{"compound": "CH3CH(CH3)CHC(CH3)CH3* → CH3C(CH3)CHC(CH3)CH3* + H* on Ru(10-11)", "method": "RPBE//rev-vdW-DF2", "remark": "the reactant is unbound in this method, so this means little", "activation energy from the adsorbed reactant [eV]": 0.41}
{"compound": "Al(CH3)F2(ads) → AlF2(ads) + CH3(ads) on Mo(111)", "method": "RPBE//rev-vdW-DF2", "remark": "this method puts whole depositions too far uphill", "reaction energy for separately adsorbed reactants and products [eV]": 0.26}
{"compound": "CF2 adsorption complex on clean Pd(111)", "system": "coverage 0.95 per nm², intact", "method": "vdW-DF2", "remark": "the same calculation in r2SCAN+rVV10 missed its lab check", "adsorption energy (negative if bound) [eV]": -2.00}
{"compound": "2H-WS2", "space_group": "P63/mmc", "system": "Bi on W's site", "method": "r2SCAN+rVV10 with HSE06 band edges", "remark": "a charge may not be stable; this method missed its lab check", "lowest thermodynamically stable charge state [e]": -2}
{"compound": "hydrogen-free a-SiOC containing 9 at.% carbon (Si42C10O64 cell)", "system": "one Xe atom, at one cell's bottleneck, in a ring of 10 Si, 1 C and 9 O atoms, centred 2 Å from the nearest atom of the undisturbed glass, closest contact Xe to O 2.75 Å, at the transition state", "method": "r2SCAN+rVV10", "remark": "the glass is a bond-switching model", "net Bader charge of the xenon atom [e]": 0.07, "maximum host-atom displacement [angstrom]": 0.80, "strain energy stored in the glass [eV]": 1.21}
{"compound": "second transition state in the aqueous cleavage of the Si-O bond of Si(OH)2F-OSiH3 (a cluster model of SiO2) by acid hydrolysis with H3O⁺", "system": "3 further explicit waters, etchant at 1 mol/L, associative path; at this point: 2 H transfers", "method": "B3LYP-D4/C-PCM", "silicon–oxygen separation along the bond to the leaving group [angstrom]": 1.783, "imaginary frequency (absolute value) [cm^-1]": 371}
{"compound": "Pd2Be", "space_group": "I4/mmm", "method": "TASK", "remark": "not checked against measurements", "(ρ₀λ)_a, constant mean free path [×10⁻¹⁶ Ω m²]": 8.89, "resistivity–mean free path product for transport along c, constant-λ approximation [×10⁻¹⁶ Ω m²]": 9.71, "product of bulk resistivity and electron mean free path, averaged over current directions, with constant mean free path [×10⁻¹⁶ Ω m²]": 9.15}
{"compound": "amorphous HfO2 with 6.7 OH per 100 Å² of surface", "system": "inhibitor layer of butanoic acid (bound by nPrCOOH + OH* → C4H7O2* + H2O), 1.19 nm² cell", "method": "ωB97M-V//r2SCAN+rVV10", "remark": "r2SCAN+rVV10 missed its lab check on layers' densities and losses; one patch of a glass that a learned potential made", "reaction energy per added molecule from 5 to 5.9 per nm² [eV]": 0.30}
{"compound": "gas-phase reaction Ti(vinyl)(NMe2)3 → TiH(NMe2)3 + C2H2", "method": "PBE0-D3(BJ)", "absolute value of the TS imaginary frequency [cm^-1]": 207, "C-H distance of the breaking bond at the TS [angstrom]": 1.960, "Ti-C distance of the breaking bond at the TS [angstrom]": 2.426, "Ti···H separation in the TS structure for the nascent bond [angstrom]": 1.736}
{"compound": "wurtzite GaN containing 33.3 at.% lutetium relative to total cations", "system": "(0001) film at +1% biaxial strain, one quasi-random Ga32Lu16N48 cell", "method": "LDA", "remark": "not checked against measurements", "electromechanical coupling coefficient k_t² [%]": 14.8}
{"compound": "organosilicate glass (SiCOH) in porous form (methyl:Si = 2:3, cell formula Si27C18O45H54)", "system": "one Xe atom", "method": "r2SCAN+rVV10", "remark": "not checked against measurements; the glass is a bond-switching model", "median over 5 cells of the minimum solution energy (relative to the free gas, negative if bound) [eV]": -0.26, "zero-point-corrected solution energy at the lowest-energy site (gas-phase reference, negative when bound, median over 5 cells) [eV]": -0.26}
{"compound": "isolated neutral S–Ru atom pair", "system": "lowest electronic state found, relative to the separate atoms", "method": "scalar-relativistic ωB97M-V", "remark": "not checked against measurements", "interatomic potential at 1.2 Å [eV]": 36.70, "interatomic potential at 1.3 Å [eV]": 21.16, "interatomic potential at 1.4 Å [eV]": 11.32, "interatomic potential at 1.5 Å [eV]": 5.166, "interatomic potential at 1.6 Å [eV]": 1.381, "interatomic potential at 1.8 Å [eV]": -2.621}
{"compound": "gaseous RuH(CO)3", "system": "name: tricarbonylhydridoruthenium", "method": "binary-encounter-Bethe (BEB) theory on Hartree-Fock orbitals with an ωB97M-V threshold", "remark": "not checked against measurements; Hartree-Fock's electronic state may differ from DFT's", "rate coefficient for ionization by electron impact (Maxwell–Boltzmann distribution, k_BT_e = 2 eV) [m³/s]": 3e-16, "rate coefficient for ionization by electron impact (Maxwell–Boltzmann distribution, k_BT_e = 3 eV) [m³/s]": 2.3e-15, "rate coefficient for ionization by electron impact (Maxwell–Boltzmann distribution, k_BT_e = 5 eV) [m³/s]": 1.5e-14, "rate coefficient for ionization by electron impact (Maxwell–Boltzmann distribution, k_BT_e = 10 eV) [m³/s]": 7.9e-14}
{"compound": "the second transition state in the aqueous cleavage of the Si-Ge bond of SiH2(GeH3)-GeH3 (a cluster model of SiGe) by NH2O⁻", "system": "3 further explicit waters, etchant at 1 mol/L, associative path; at this point: Si-Ge breaks", "method": "ωB97M-V/SMD//B3LYP-D4", "Si-Ge Wiberg bond order (bond to the leaving group)": 0.45, "IAO net charge q(Si) of the central atom [e]": 0.74, "IAO charge on the leaving Ge [e]": -0.20}
{"compound": "diamond (C)", "system": "Au at a substitutional site (AuC), neutral, 3 unpaired electrons", "method": "r2SCAN + T-matrix and Boltzmann transport", "remark": "this method missed its lab check; leaves out scattering by the defect's spin or reorientation", "300 K lattice thermal conductivity at a defect density of 1E17 cm-3 [W/m-K]": 2310, "κ_L at 300 K with 1 × 10¹⁸ defects/cm³ [W/m-K]": 2160, "lattice thermal conductivity κ_l (300 K, 1e19 defects/cm³) [W/m-K]": 1460, "k_ph (300 K, defect conc. 1e20 cm⁻³) [W/m-K]": 452}
{"compound": "α-Ga2O3", "space_group": "R-3c", "system": "Ti on Ga's site", "method": "r²SCAN", "unpaired-spin count for q = +1": 0.0, "unpaired-spin count for q = 0": 1}
{"compound": "reaction NiS(g) + e⁻ → Ni⁺(g) + S⁻(g) + e⁻", "method": "r2SCAN-D4//ωB97X-D3(BJ)", "remark": "not checked against measurements", "0 K thermochemical limit for the reaction [eV]": 10.05}
{"compound": "solid Ru(C9H12)(acac)2 (C9H12 has SMILES C1=CC2CC=CC(C1)C2)", "system": "molecular crystal, space group P-1, 2 formula units per primitive cell", "method": "r2SCAN+rVV10//rev-vdW-DF2", "remark": "the same calculation in rev-vdW-DF2 missed its lab check on differences between like compounds", "magnitude of the static lattice energy (vibrations neglected) [kJ mol⁻¹]": 141.7, "enthalpy of sublimation at 298 K, estimated as the static sublimation energy minus 2RT [kJ mol⁻¹]": 136.8}
{"compound": "Co adatom (single) on Co(0001), top layer Co_3Zn in composition", "method": "r2SCAN+rVV10", "remark": "this method missed its lab check on metal adatoms; the added element's arrangement is assumed", "adsorption energy relative to the free atom (negative = bound) [eV]": -3.826}
{"compound": "Si(110) slab with H atoms on the remaining surface sites", "system": "band of the antisymmetric C-H stretch of CH3 bonded to Si (2 modes per cell) at the reacting site after the step SiH3CH3(g) → SiH2CH3* + H* (at two bonded surface atoms (bare Si and bare Si)), 1.3 nm² cell", "method": "r2SCAN+rVV10", "remark": "the product may have lower forms", "intensity-weighted ⟨ν̃_harm⟩ [cm^-1]": 3108, "band position with Morse anharmonic correction [cm^-1]": 2980, "harmonic frequency ω of the deuterated analog (D for H) [cm^-1]": 2300}
{"compound": "one Cu atom on a free-standing InSe monolayer missing one Se atom from its upper face", "method": "rev-vdW-DF2 on r2SCAN+rVV10 geometries", "remark": "not checked against measurements; leaving the opening costs more", "out-of-plane migration barrier through the layer, starting at the deepest site [eV]": 0.98}
{"compound": "Σ3 (111)[1-10] symmetric tilt grain boundary in rock-salt MgO", "method": "RPA", "remark": "not checked against measurements; a coarse k-mesh", "grain boundary energy [J/m2]": 0.710}
{"compound": "unsaturated Si bond with three Si back-bonds near the SiO2/Si0.75Ge0.25(001) interface, Si0.75Ge0.25 being strained to Si", "system": "0.8 Å into the Si0.75Ge0.25 from interface 2, total charge 0, reaction: Si-H + H′2 → Si-H′ + HH′", "method": "r2SCAN+rVV10", "remark": "one path at one site in one model; the same calculation in HSE06 missed its lab check", "energy of the initial state with respect to a lone neutral passivated site and a free H2 molecule [eV]": 0.16, "transition-state energy E_TS referenced to the isolated neutral passivated dangling bond and H2(g) [eV]": 2.61, "energy of the final configuration relative to an isolated uncharged passivated centre and one H2 molecule in vacuum [eV]": 0.16}
{"compound": "the reaction HI* + Br* → HBr* + I* on W(110)", "method": "harmonic transition-state theory on RPBE//rev-vdW-DF2", "log10(k_f/s⁻¹) at 200 °C, per site at unit coverages": 10.1, "log10(k_f/s⁻¹) at 300 °C, per site at unit coverages": 10.4, "log10(k_f/s⁻¹) at 400 °C, per site at unit coverages": 10.7, "log10 of the reverse reaction rate per site in s⁻¹ at unit coverages and 300 °C": 9.9}
{"compound": "SiH2Br2 adsorbed on Si-terminated C49-TiSi2(021) (axes a < c < b)", "method": "r2SCAN+rVV10//rev-vdW-DF2", "remark": "the same calculation in rev-vdW-DF2 missed its lab check on binding energies; some starts fell apart, so it may be short-lived", "adsorption free energy in the harmonic approximation at 200 °C and 10 Pa [eV]": 0.85, "adsorption free energy in the harmonic approximation at 300 °C and 10 Pa [eV]": 1.09, "adsorption free energy in the harmonic approximation at 400 °C and 10 Pa [eV]": 1.33}
{"compound": "CH2C(O)CHNCH2O* → CH2C(O)CHNCHO* + H* on Cu(111)", "method": "r2SCAN+rVV10//rev-vdW-DF2", "remark": "not checked against measurements", "reaction energy for separately adsorbed reactants and products [eV]": -0.18}
{"compound": "substitutional Hf on the W site next to Se vacancy in freestanding 2H-WSe2 monolayer", "method": "r2SCAN+rVV10", "remark": "not checked against measurements", "formation energy when neutral (from hcp Hf, bcc W and solid Se) [eV]": 1.75}
{"compound": "reaction Co(tmeda)Cl2* + SiH3* → Co(tmeda)Cl* + SiH3Cl* on Si-terminated CoSi2(111)", "system": "tmeda: tetramethylethylenediamine", "method": "RPBE//rev-vdW-DF2", "remark": "only an estimate, as no saddle converged", "transition-state energy relative to the separately adsorbed reactants [eV]": 0.49}
{"compound": "ion-pair production in the gas phase (e + MoF3Cl2 → MoF3Cl⁺ + Cl⁻ + e)", "method": "ωB97M-V//ωB97X-D3(BJ)", "remark": "not checked against measurements", "0 K thermochemical limit for the reaction [eV]": 8.15}
{"compound": "CHCHCCHC(ads) → CHCCHC(ads) + CH(ads) on Ni(111)", "method": "optB88-vdW//rev-vdW-DF2", "remark": "not checked against measurements", "reaction energy for separately adsorbed reactants and products [eV]": 0.24}
{"compound": "ethylenediamine-assisted hydrolysis of the Si–Si bond in the silicon cluster model SiH(SiH3)2-SiH3 in aqueous solution", "system": "3 further explicit waters, etchant at 1 mol/L, associative path", "method": "ωB97M-V/SMD//B3LYP-D4", "remark": "this method missed its lab check", "relative Gibbs energy of the post-reaction complex (25 °C, separated reactants as zero) [kJ mol⁻¹]": -33.4}
{"compound": "Ge(100)-(2×1), with one OH and one H on each dimer, and every OH on the same side of the row", "system": "band of the Ge-H stretch of GeH bonded to three Ge (one mode per cell) at the reacting site after the step O-H* + MoO2Cl2 → O-MoO2Cl* + HCl, 1.3 nm² cell", "method": "rev-vdW-DF2", "remark": "the product may have lower forms", "wave number (harmonic) [cm^-1]": 2007}